ωB97X-D3(BJ) run on gas-phase ligand exchange between InF3 and SiCl4 to form InClF2 and SiCl3F finished: length of the new indium–chlorine bond in the first reaction product = 2.27 Å, In-Cl Mayer BO (bond formed, product 1) = 1.09, Hirshfeld charge q(In) in the first product = 0.87 e, d(Si–F) of the new bond in the second product = 1.58 Å, Mayer bond order between the newly bonded Si and F atoms in the second product = 1.18, Si Hirshfeld charge (product 2) = 0.42 e